Relaxed structures from a DFT study of these cases:
- an O vacancy with added 2 H near the interface of SiO2 on the polar faces of GaN
- an O vacancy near the interface of SiO2 on the polar faces of GaN

They can include metastable forms and reference structures, such as a clean host or a free molecule. Learned potentials proposed many of the starting structures, and made any amorphous part.

A periodic cell (Ga79H8N75O72Si33, charge +1, net moment 1 μB), relaxed in r2SCAN:
267
Lattice="11.4786 0 0 -0.4415 11.4701 0 0.483 -0.349 25.1699" pbc="T T T"
N 2.308 8.863 0.381
N 8.495 7.278 0.521
N 4.593 11.135 0.606
N 9.394 4.236 0.696
N 3.239 5.744 0.699
N 0.133 6.515 0.703
N 5.428 8.056 0.695
N 1.909 0.503 0.848
N 6.288 4.984 0.753
N 10.72 9.619 0.819
N 7.715 10.417 0.818
N 10.322 1.224 0.898
N 7.219 1.974 0.887
N 1.003 3.486 0.885
N 4.153 2.738 0.967
Ga 1.901 7.078 1.235
Ga 4.064 9.372 1.23
Ga 8.065 5.504 1.313
Ga 10.296 7.788 1.274
Ga 7.214 8.61 1.345
Ga 1.044 10.121 1.32
Ga 6.758 0.164 1.399
Ga 3.734 0.909 1.391
Ga 11.14 4.782 1.375
Ga 4.981 6.258 1.392
Ga 0.563 1.723 1.532
Ga 9.001 2.48 1.45
Ga 5.912 3.253 1.489
Ga 2.772 3.993 1.458
Ga 9.454 10.93 1.493
N 1.912 7.071 3.228
N 10.268 7.81 3.247
N 4.096 9.346 3.214
N 6.757 0.157 3.342
N 3.69 0.918 3.344
N 11.159 4.756 3.325
N 8.078 5.536 3.27
N 4.992 6.289 3.317
N 7.201 8.575 3.281
N 1.036 10.098 3.271
N 0.59 1.698 3.437
N 8.966 2.473 3.39
N 5.885 3.235 3.405
N 2.778 3.997 3.379
N 9.423 10.877 3.41
Ga 0.137 6.553 3.914
Ga 5.422 8.081 3.934
Ga 2.355 8.835 3.935
Ga 1.922 0.4 3.985
Ga 10.293 1.196 4.043
Ga 7.199 1.942 4.011
Ga 4.106 2.712 4.011
Ga 1.008 3.5 4.012
Ga 9.393 4.272 3.984
Ga 6.326 5.031 3.99
Ga 3.22 5.797 3.956
Ga 8.523 7.303 3.954
Ga 10.753 9.575 3.955
Ga 7.644 10.353 3.986
Ga 4.554 11.104 3.975
N 1.905 0.399 5.927
N 7.182 1.939 5.941
N 1.006 3.481 5.936
N 9.381 4.266 5.923
N 6.315 5.024 5.928
N 3.237 5.783 5.895
N 0.138 6.543 5.879
N 8.515 7.301 5.905
N 5.435 8.071 5.896
N 2.358 8.846 5.89
N 10.758 9.581 5.901
N 7.644 10.346 5.93
N 4.556 11.108 5.927
N 10.293 1.183 5.978
N 4.092 2.714 5.952
Ga 11.159 4.753 6.546
Ga 1.916 7.057 6.516
Ga 10.283 7.812 6.547
Ga 6.764 0.152 6.579
Ga 3.662 0.913 6.567
Ga 0.604 1.691 6.581
Ga 8.946 2.473 6.552
Ga 5.869 3.238 6.569
Ga 2.761 4.013 6.566
Ga 8.064 5.531 6.604
Ga 4.992 6.292 6.58
Ga 7.196 8.569 6.582
Ga 4.12 9.329 6.582
Ga 1.026 10.098 6.588
Ga 9.424 10.838 6.561
N 1.937 7.056 8.439
N 6.772 0.15 8.529
N 3.652 0.912 8.512
N 0.616 1.679 8.532
N 8.929 2.464 8.474
N 5.854 3.239 8.509
N 2.728 4.021 8.501
N 11.149 4.726 8.484
N 4.997 6.283 8.538
N 10.272 7.808 8.494
N 7.205 8.568 8.541
N 4.135 9.325 8.548
N 9.443 10.821 8.503
N 8.041 5.519 8.562
N 1.025 10.101 8.559
Ga 10.277 1.184 9.03
Ga 0.168 6.532 9.016
Ga 7.172 1.957 9.145
Ga 4.059 2.738 9.074
Ga 9.381 4.229 9.144
Ga 4.553 11.14 9.135
Ga 1.917 0.406 9.241
Ga 0.985 3.471 9.199
Ga 6.272 4.995 9.249
Ga 3.223 5.782 9.187
Ga 8.522 7.294 9.207
Ga 5.467 8.037 9.216
Ga 2.345 8.804 9.154
Ga 10.755 9.552 9.219
Ga 7.682 10.351 9.179
N 10.24 1.19 10.906
N 0.23 6.527 10.88
N 3.993 2.764 10.954
N 7.13 1.96 11.09
N 9.363 4.208 11.081
N 3.234 5.771 11.106
N 2.382 8.803 11.099
N 7.746 10.372 11.123
N 4.541 11.156 11.11
N 0.908 3.437 11.219
N 8.517 7.272 11.18
N 5.49 8.055 11.233
N 10.795 9.49 11.249
N 1.935 0.41 11.296
N 6.221 4.96 11.257
Ga 4.137 9.348 11.495
Ga 11.111 4.848 11.621
Ga 6.804 0.163 11.711
Ga 0.442 1.579 11.713
Ga 8.927 2.419 11.682
Ga 5.725 3.122 11.732
Ga 10.354 7.6 11.684
Ga 9.543 10.91 11.691
Ga 3.756 1.052 11.754
Ga 2.727 4.006 11.8
Ga 8.021 5.454 11.776
Ga 1.902 7.003 11.798
Ga 7.278 8.618 11.888
Ga 1.097 10.035 11.921
Ga 4.92 6.27 11.968
O 10.629 6.041 13.073
O 10.952 0.312 13.199
O 4.882 2.014 13.204
H 2.748 3.94 13.323
H 1.689 6.92 13.304
O 8.921 1.967 13.439
O 6.192 11.278 13.444
O 8.172 5.308 13.566
O 7.42 8.918 13.682
O 1.444 9.729 13.662
O 4.808 6.363 13.794
Si 9.811 0.908 14.264
Si 9.596 5.568 14.253
Si 7.07 10.332 14.402
Si 4.946 2.386 14.81
O 8.485 11.104 14.763
O 6.04 3.604 14.878
O 3.158 8.052 14.922
Si 2.369 9.462 14.938
O 3.526 10.615 14.945
O 10.115 4.224 14.963
Si 3.931 6.646 15.123
O 3.488 2.868 15.314
O 2.817 5.455 15.308
O 9.617 6.801 15.304
O 10.567 1.657 15.48
O 5.413 1.161 15.748
O 0.961 3.487 15.666
O 6.089 10.198 15.7
Si 10.875 3.186 15.935
Si 2.479 3.991 15.903
O 7.357 5.8 16.047
Si 4.725 11.036 15.959
Si 6.76 4.274 16.17
O 1.505 9.535 16.291
O 4.775 6.747 16.547
Si 8.498 6.908 16.452
O 7.887 3.251 16.705
O 8.141 8.482 16.658
O 10.453 9.836 16.836
O 5.609 4.399 17.313
O 10.335 3.328 17.477
O 2.62 4.067 17.49
Si 0.446 9.533 17.477
Si 8.975 9.617 17.473
O 4.225 10.727 17.47
O 8.059 10.938 17.674
Si 5.25 5.891 17.863
O 9.089 6.45 17.891
Si 8.804 3.168 18.046
O 0.461 8.095 18.25
O 0.868 10.706 18.531
O 6.574 6.385 18.715
O 8.546 1.784 18.829
Si 2.713 4.827 18.888
O 4.032 5.773 18.919
Si 4.841 -0.239 18.992
Si 7.966 0.287 18.98
O 9.332 9.164 18.999
O 8.337 4.322 19.098
Si 8.112 5.93 19.076
O 6.372 0.253 19.156
O 3.924 1.09 19.213
O 1.414 5.749 19.167
Si 0.951 7.25 19.542
O 2.839 3.605 19.925
Si 1.15 -0.217 20.048
O 3.999 10.001 20.006
O 1.569 1.338 20.226
Si 3.037 2.037 20.186
O 2.233 8.005 20.172
Si 9.382 10.069 20.346
O 8.102 11.051 20.334
O 8.583 6.559 20.49
O 10.656 11.046 20.493
O 11.215 7.113 20.633
Si 2.835 9.305 20.914
O 1.66 10.413 21.052
Si 9.758 7.343 21.282
O 9.426 8.917 21.465
O 3.854 2.1 21.588
O 5.273 -0.081 22.332
O 3.179 8.783 22.447
Si 4.727 1.368 22.677
O 9.706 6.788 22.843
H 6.869 1.734 22.985
O 6.07 2.232 23.229
O 5.022 4.636 23.403
O 2.447 5.551 23.386
O 5.695 8.924 23.363
O 9.79 2.261 23.622
O 8.46 4.456 23.558
O 11.17 4.584 23.557
O 0.912 7.82 23.571
O 1.142 1.254 23.739
O 7.04 6.561 23.693
O 7.716 -0.214 23.764
H 4.515 6.855 23.836
Si 2.203 8.745 23.758
O 8.274 8.688 23.811
O 1.712 10.291 23.819
Ga 5.542 10.64 23.818
O 9.871 10.715 23.777
O 3.725 1.11 23.95
Ga 0.746 6.017 23.9
Si 9.859 3.803 24.047
Ga 6.718 4.547 23.981
Si 8.607 7.134 23.966
Ga 10.878 0.927 24.104
Si 5.749 7.559 24.115
Si 3.605 4.782 24.154
Si 8.417 10.233 24.219
Si 2.33 0.346 24.273
H 7.731 1.593 25.037
H 1.502 3.056 25.034
H 11.151 9.353 24.968
H 4.611 2.401 25.122

A periodic cell (Ga79H8N75O72Si33), relaxed in r2SCAN:
267
Lattice="11.4786 0 0 -0.4415 11.4701 0 0.483 -0.349 25.1699" pbc="T T T"
N 2.334 8.86 0.362
N 8.563 7.205 0.514
N 3.319 5.778 0.621
N 5.585 8.116 0.636
N 4.599 11.154 0.593
N 9.525 4.214 0.803
N 0.185 6.533 0.759
N 10.742 9.617 0.848
N 1.9 0.491 0.873
N 10.355 1.229 0.909
N 7.266 1.986 0.889
N 4.216 2.765 0.919
N 1.101 3.507 0.897
N 6.398 5.013 0.883
N 7.762 10.437 0.863
Ga 4.139 9.361 1.143
Ga 1.967 7.094 1.224
Ga 3.752 0.944 1.335
Ga 5.127 6.281 1.27
Ga 10.319 7.78 1.292
Ga 1.077 10.109 1.329
Ga 6.771 0.188 1.381
Ga 5.976 3.315 1.445
Ga 2.881 4.029 1.435
Ga 11.244 4.793 1.441
Ga 8.116 5.461 1.391
Ga 7.352 8.584 1.363
Ga 0.598 1.749 1.534
Ga 9.033 2.471 1.487
Ga 9.497 10.942 1.51
N 1.972 7.084 3.219
N 4.156 9.355 3.171
N 6.806 0.17 3.34
N 3.731 0.938 3.316
N 5.04 6.332 3.272
N 10.322 7.822 3.274
N 7.284 8.58 3.301
N 1.087 10.104 3.284
N 0.638 1.722 3.445
N 9.02 2.477 3.424
N 5.938 3.231 3.41
N 2.849 4.023 3.363
N 11.235 4.768 3.379
N 8.17 5.541 3.353
N 9.481 10.893 3.432
Ga 6.369 5.049 3.931
Ga 3.3 5.827 3.929
Ga 0.203 6.576 3.92
Ga 5.481 8.095 3.9
Ga 2.426 8.847 3.91
Ga 4.596 11.116 3.932
Ga 1.974 0.417 3.964
Ga 7.241 1.955 4.012
Ga 4.173 2.723 3.984
Ga 1.089 3.514 4.018
Ga 9.46 4.273 4.018
Ga 8.589 7.307 3.99
Ga 10.805 9.586 3.963
Ga 7.694 10.369 3.979
Ga 10.348 1.21 4.058
N 1.956 0.417 5.921
N 4.15 2.73 5.939
N 6.368 5.043 5.91
N 3.296 5.806 5.883
N 0.197 6.565 5.89
N 8.573 7.317 5.941
N 5.495 8.094 5.882
N 2.417 8.861 5.878
N 10.809 9.597 5.915
N 7.7 10.364 5.934
N 4.607 11.124 5.904
N 10.353 1.198 6
N 7.243 1.954 5.954
N 1.07 3.497 5.95
N 9.443 4.27 5.961
Ga 3.72 0.932 6.535
Ga 5.928 3.261 6.547
Ga 2.833 4.036 6.541
Ga 11.218 4.775 6.543
Ga 1.977 7.075 6.507
Ga 6.814 0.167 6.564
Ga 0.66 1.706 6.583
Ga 9.003 2.479 6.572
Ga 8.111 5.539 6.601
Ga 5.056 6.312 6.555
Ga 10.34 7.828 6.555
Ga 7.248 8.588 6.579
Ga 4.178 9.345 6.558
Ga 1.085 10.111 6.567
Ga 9.475 10.857 6.567
N 1.987 7.075 8.438
N 6.825 0.166 8.521
N 3.709 0.935 8.487
N 8.989 2.469 8.507
N 5.915 3.258 8.502
N 2.801 4.051 8.48
N 11.197 4.758 8.487
N 5.057 6.307 8.526
N 10.323 7.827 8.503
N 7.257 8.586 8.545
N 4.188 9.341 8.533
N 1.079 10.116 8.546
N 9.491 10.846 8.518
N 0.669 1.703 8.556
N 8.096 5.529 8.575
Ga 0.219 6.559 9.023
Ga 10.328 1.192 9.069
Ga 7.22 1.969 9.146
Ga 4.12 2.759 9.051
Ga 1.057 3.528 9.145
Ga 2.402 8.823 9.142
Ga 4.606 11.158 9.108
Ga 1.988 0.412 9.197
Ga 9.434 4.241 9.156
Ga 6.321 5.015 9.243
Ga 3.288 5.811 9.169
Ga 8.57 7.31 9.205
Ga 5.518 8.056 9.209
Ga 10.803 9.572 9.21
Ga 7.726 10.368 9.182
N 4.047 2.785 10.935
N 0.271 6.555 10.895
N 10.33 1.196 10.98
N 7.179 1.967 11.099
N 9.415 4.207 11.105
N 3.292 5.808 11.09
N 2.432 8.83 11.092
N 7.779 10.387 11.123
N 4.58 11.183 11.069
N 0.99 3.524 11.161
N 8.56 7.289 11.187
N 5.532 8.075 11.236
N 10.834 9.504 11.211
N 1.995 0.429 11.289
N 6.26 4.982 11.263
Ga 0.582 1.693 11.501
Ga 4.188 9.382 11.486
Ga 11.153 4.884 11.63
Ga 6.837 0.168 11.718
Ga 3.815 1.071 11.738
Ga 8.976 2.415 11.727
Ga 5.775 3.139 11.718
Ga 10.395 7.635 11.678
Ga 9.566 10.887 11.743
Ga 2.804 4.05 11.775
Ga 8.065 5.468 11.773
Ga 1.955 7.03 11.791
Ga 7.314 8.637 11.896
Ga 1.115 10.045 11.893
Ga 4.96 6.301 11.982
O 10.656 6.039 13.106
O 4.882 2.002 13.194
H 2.806 3.958 13.297
H 1.761 6.889 13.295
O 10.69 -0.04 13.371
O 8.839 1.864 13.447
O 6.059 11.14 13.399
O 8.18 5.315 13.565
O 1.377 9.618 13.621
O 7.439 8.907 13.7
O 4.763 6.403 13.811
Si 9.661 0.782 14.332
Si 9.601 5.551 14.265
Si 6.935 10.268 14.435
Si 4.909 2.348 14.805
O 5.998 3.567 14.898
O 10.091 4.178 14.947
Si 2.252 9.417 14.94
O 3.086 8.031 15.024
O 3.357 10.62 14.961
O 8.201 11.155 14.975
Si 3.88 6.626 15.15
O 3.452 2.83 15.316
O 2.781 5.411 15.298
O 9.584 6.752 15.354
O 10.501 1.593 15.465
O 0.923 3.416 15.65
O 5.363 1.097 15.717
O 5.88 10.057 15.664
Si 10.831 3.114 15.912
Si 2.432 3.949 15.898
Si 4.589 10.989 15.954
O 7.306 5.743 16.064
Si 6.713 4.222 16.198
O 1.311 9.509 16.236
Si 8.434 6.859 16.474
O 4.721 6.679 16.584
O 7.844 3.199 16.714
O 8.003 8.416 16.659
O 10.26 9.819 16.824
O 5.563 4.337 17.344
Si 0.261 9.493 17.429
O 10.299 3.266 17.46
O 2.55 4.05 17.488
Si 8.792 9.58 17.479
O 4.107 10.729 17.475
O 7.835 10.868 17.699
Si 5.196 5.825 17.902
O 9.019 6.432 17.923
Si 8.774 3.113 18.046
O 0.291 8.039 18.168
O 0.692 10.649 18.49
O 8.498 1.727 18.822
O 6.518 6.307 18.767
Si 2.615 4.806 18.893
Si 4.696 -0.188 18.985
Si 7.811 0.274 18.992
O 3.97 5.707 18.956
O 9.164 9.13 19.003
O 8.336 4.277 19.095
O 1.33 5.758 19.146
Si 8.072 5.88 19.12
O 6.216 0.345 19.153
O 3.75 1.125 19.152
Si 0.839 7.265 19.481
O 2.687 3.59 19.945
Si 0.958 -0.238 19.989
O 2.131 8.066 20.025
O 3.864 10.066 20.009
O 1.338 1.331 20.08
Si 2.818 1.998 20.158
Si 9.201 10.042 20.347
O 7.91 11.009 20.344
O 8.558 6.505 20.533
O 10.47 11.028 20.45
O 11.142 7.189 20.614
Si 2.679 9.335 20.862
O 1.485 10.425 21.005
Si 9.697 7.363 21.32
O 9.255 8.912 21.484
O 3.493 1.909 21.605
Ga 6.535 3.811 22.06
O 5.181 -0.019 22.326
O 3.013 8.731 22.351
H 4.747 6.062 22.46
Si 4.569 1.42 22.682
O 9.774 6.866 22.879
O 5.622 2.526 23.146
O 4.898 5.362 23.107
O 5.341 8.83 23.447
O 2.435 5.975 23.46
O 7.105 6.563 23.57
O 0.758 7.944 23.65
O 1.081 1.215 23.749
O 9.81 2.339 23.662
O 11.403 4.523 23.658
Si 2.156 8.73 23.747
O 7.615 -0.184 23.831
O 8.77 4.743 23.822
O 1.722 10.287 23.816
Ga 5.45 10.661 23.768
O 9.772 10.709 23.756
O 7.914 8.759 23.876
O 3.659 1.08 24.011
H 3.305 3.633 23.981
Ga 0.687 6.14 23.96
Si 8.675 6.357 23.966
Ga 10.818 0.913 24.117
Si 3.594 5.071 24.052
Si 6.489 7.964 24.097
Si 10.054 3.826 24.187
Si 2.278 0.328 24.3
Si 8.325 10.272 24.264
H 7.758 1.64 25.035
H 1.541 3.097 25.047
H 11.176 9.31 24.995
H 4.766 2.459 25.069

A periodic cell (Ga79H8N75O72Si33, charge +2), relaxed in r2SCAN:
267
Lattice="11.4786 0 0 -0.4415 11.4701 0 0.483 -0.349 25.1699" pbc="T T T"
N 2.321 8.859 0.369
N 8.499 7.261 0.51
N 4.592 11.139 0.603
N 9.414 4.222 0.683
N 6.306 4.961 0.746
N 3.265 5.788 0.696
N 0.14 6.515 0.699
N 5.441 8.044 0.704
N 1.925 0.52 0.816
N 1.044 3.51 0.83
N 10.733 9.618 0.804
N 7.723 10.399 0.812
N 10.334 1.219 0.873
N 7.225 1.961 0.878
N 4.155 2.768 0.935
Ga 4.061 9.382 1.242
Ga 8.087 5.484 1.315
Ga 1.879 7.111 1.274
Ga 10.304 7.79 1.278
Ga 1.053 10.14 1.308
Ga 6.767 0.154 1.403
Ga 3.737 0.931 1.387
Ga 9.011 2.467 1.445
Ga 11.156 4.777 1.371
Ga 5.035 6.241 1.431
Ga 7.251 8.601 1.369
Ga 0.577 1.74 1.499
Ga 5.922 3.237 1.502
Ga 2.789 4.014 1.454
Ga 9.467 10.93 1.487
N 1.92 7.078 3.232
N 10.276 7.811 3.241
N 4.107 9.346 3.21
N 6.767 0.154 3.336
N 3.7 0.928 3.33
N 11.171 4.756 3.311
N 8.089 5.532 3.264
N 5.007 6.288 3.327
N 7.212 8.571 3.287
N 1.047 10.106 3.254
N 0.602 1.709 3.405
N 8.975 2.471 3.378
N 5.894 3.232 3.405
N 2.791 4.013 3.359
N 9.433 10.878 3.399
Ga 0.14 6.552 3.924
Ga 2.361 8.848 3.944
Ga 1.928 0.411 3.979
Ga 10.308 1.199 4.038
Ga 7.211 1.938 4.017
Ga 4.114 2.717 4.017
Ga 1.018 3.503 4.01
Ga 9.405 4.267 3.985
Ga 6.344 5.024 4.006
Ga 3.229 5.804 3.972
Ga 8.536 7.297 3.965
Ga 5.433 8.087 3.951
Ga 10.764 9.58 3.955
Ga 7.657 10.356 3.994
Ga 4.561 11.111 3.978
N 1.911 0.404 5.915
N 7.191 1.94 5.939
N 4.098 2.719 5.948
N 1.016 3.485 5.926
N 9.391 4.267 5.917
N 6.324 5.025 5.931
N 3.245 5.787 5.897
N 0.146 6.544 5.875
N 8.524 7.301 5.906
N 5.443 8.075 5.898
N 2.365 8.851 5.888
N 10.767 9.583 5.894
N 7.653 10.348 5.928
N 4.562 11.112 5.92
N 10.304 1.186 5.967
Ga 1.922 7.062 6.525
Ga 6.772 0.153 6.585
Ga 3.667 0.916 6.57
Ga 0.612 1.695 6.585
Ga 8.957 2.473 6.556
Ga 5.878 3.239 6.578
Ga 2.767 4.016 6.575
Ga 11.168 4.753 6.552
Ga 8.074 5.53 6.614
Ga 5.002 6.294 6.592
Ga 10.292 7.816 6.554
Ga 7.206 8.571 6.591
Ga 4.127 9.334 6.59
Ga 1.032 10.104 6.594
Ga 9.434 10.842 6.564
N 1.942 7.059 8.441
N 6.778 0.152 8.527
N 3.656 0.915 8.508
N 0.622 1.682 8.53
N 8.936 2.466 8.472
N 5.86 3.242 8.51
N 2.732 4.024 8.503
N 11.156 4.729 8.484
N 5.004 6.286 8.541
N 10.28 7.811 8.494
N 7.212 8.569 8.542
N 4.141 9.328 8.546
N 9.45 10.825 8.5
N 8.048 5.52 8.564
N 1.032 10.105 8.557
Ga 10.284 1.186 9.036
Ga 0.173 6.534 9.025
Ga 7.179 1.959 9.15
Ga 4.064 2.741 9.08
Ga 4.558 11.144 9.14
Ga 1.923 0.41 9.249
Ga 0.99 3.473 9.209
Ga 9.388 4.231 9.152
Ga 3.229 5.786 9.195
Ga 8.529 7.295 9.214
Ga 5.473 8.04 9.225
Ga 2.351 8.808 9.161
Ga 10.761 9.554 9.226
Ga 7.689 10.355 9.183
Ga 6.277 4.997 9.26
N 10.245 1.193 10.908
N 0.233 6.529 10.886
N 3.997 2.767 10.956
N 7.135 1.963 11.09
N 9.367 4.211 11.085
N 3.237 5.774 11.11
N 2.389 8.806 11.103
N 7.751 10.374 11.122
N 4.545 11.16 11.108
N 0.911 3.439 11.223
N 8.523 7.273 11.181
N 5.494 8.058 11.235
N 10.798 9.493 11.249
N 1.939 0.413 11.299
N 6.223 4.965 11.264
Ga 4.143 9.354 11.504
Ga 11.115 4.852 11.632
Ga 6.809 0.166 11.713
Ga 0.444 1.58 11.725
Ga 8.93 2.421 11.687
Ga 5.729 3.124 11.737
Ga 10.358 7.602 11.695
Ga 9.547 10.913 11.696
Ga 3.762 1.055 11.76
Ga 2.731 4.008 11.804
Ga 8.025 5.457 11.784
Ga 1.907 7.006 11.805
Ga 7.284 8.62 11.889
Ga 1.1 10.037 11.924
Ga 4.92 6.277 11.981
O 10.625 6.047 13.081
O 10.953 0.318 13.202
O 4.89 2.01 13.201
H 2.758 3.939 13.325
H 1.695 6.92 13.311
O 8.915 1.963 13.44
O 6.188 11.261 13.44
O 8.17 5.309 13.573
O 7.434 8.911 13.681
O 1.433 9.718 13.664
O 4.786 6.4 13.803
Si 9.807 0.908 14.268
Si 9.593 5.57 14.263
Si 7.073 10.322 14.4
Si 4.942 2.379 14.81
O 8.483 11.1 14.763
O 6.026 3.606 14.885
Si 2.35 9.468 14.949
O 3.529 10.6 14.928
O 10.113 4.226 14.97
O 3.106 8.041 14.98
Si 3.906 6.646 15.139
O 3.476 2.847 15.303
O 2.811 5.437 15.302
O 9.606 6.8 15.317
O 10.553 1.655 15.489
O 5.413 1.15 15.741
O 0.953 3.475 15.675
O 6.088 10.184 15.694
Si 10.866 3.183 15.943
Si 2.474 3.972 15.897
Si 4.725 11.025 15.945
O 7.34 5.802 16.058
Si 6.747 4.274 16.178
O 1.481 9.604 16.295
Si 8.483 6.91 16.459
O 4.75 6.732 16.567
O 7.878 3.253 16.71
O 8.125 8.484 16.668
O 10.42 9.868 16.842
O 5.601 4.389 17.327
O 10.324 3.325 17.486
O 2.633 4.047 17.483
Si 0.416 9.571 17.474
Si 8.947 9.627 17.48
O 4.223 10.715 17.457
O 8.013 10.935 17.688
Si 5.228 5.877 17.879
O 9.069 6.456 17.904
Si 8.792 3.167 18.051
O 0.438 8.121 18.228
O 0.824 10.732 18.55
O 6.549 6.374 18.738
O 8.525 1.785 18.838
Si 2.681 4.818 18.875
O 4.011 5.748 18.941
Si 4.809 -0.226 18.97
Si 7.929 0.295 18.988
O 9.318 9.181 19.009
O 8.327 4.32 19.109
O 1.376 5.748 19.119
Si 8.091 5.925 19.081
O 6.333 0.275 19.174
O 3.876 1.098 19.161
Si 0.93 7.253 19.498
O 2.757 3.601 19.926
O 3.956 10.03 20.005
Si 1.117 -0.226 20.078
O 2.239 7.973 20.122
Si 3.029 2.041 20.17
O 1.587 1.306 20.317
O 8.062 11.056 20.347
Si 9.35 10.086 20.355
O 8.568 6.557 20.5
O 10.619 11.069 20.527
O 11.206 7.139 20.615
Si 2.803 9.279 20.877
O 1.592 10.337 21.059
Si 9.748 7.359 21.259
O 3.956 2.145 21.512
O 9.389 8.925 21.477
O 5.257 -0.059 22.365
O 3.16 8.728 22.406
Si 4.748 1.414 22.654
O 9.717 6.806 22.838
H 6.918 1.73 22.962
O 6.135 2.255 23.211
O 2.426 5.41 23.44
O 5.532 8.879 23.376
O 4.973 4.478 23.517
O 11.176 4.576 23.541
O 9.78 2.243 23.612
O 8.476 4.465 23.561
O 0.938 7.804 23.569
O 7.693 -0.273 23.745
O 1.118 1.232 23.713
O 7.016 6.5 23.672
Si 2.213 8.756 23.733
H 4.52 6.824 23.848
O 8.146 8.631 23.824
O 1.787 10.313 23.791
Ga 5.511 10.631 23.828
O 9.851 10.661 23.77
O 3.698 1.224 23.904
Ga 0.729 6.014 23.907
Si 9.874 3.784 24.039
Ga 6.73 4.396 23.983
Si 8.605 7.084 23.956
Ga 10.86 0.888 24.077
Si 3.821 5.368 24.133
Si 2.345 0.377 24.242
Si 5.875 7.589 24.157
Si 8.396 10.187 24.214
H 7.736 1.577 25.028
H 1.505 3.088 24.978
H 11.155 9.348 24.955
H 4.631 2.42 25.091
